formula & method & remark & result \\
\hline
Pb$_2$ZrTiO$_6$ (110) [perovskite (100)]/MgO (100) interface & r²SCAN+rVV10 & - & work of separation per unit area 2.17 J/m²; shortest nearest-neighbour distance across the interface 2.08 Å; interface dipole 0.29 eV \\
film of Hf (0001) on LiYF$_4$ (112) (scheelite structure) & r²SCAN+rVV10 & this method failed a lab check: a work of adhesion's change between two substrates & interface separation energy 0.91 J/m²; work of adhesion (limited to the metal's work of cohesion) 0.91 J/m²; contact angle 125 deg \\
ScB$_2$ (10$\bar{1}$1)/CaS (100) interface & r²SCAN+rVV10 & - & shortest nearest-neighbour distance across the interface 2.00 Å; interface dipole 1.57 eV \\
LaTe (100)/Bi$_4$Ge$_3$O$_{12}$ (100) & r²SCAN+rVV10 with HSE06 band edges & this method failed a lab check: a barrier's change between two metals on one substrate & p-type Schottky barrier 4.04 eV \\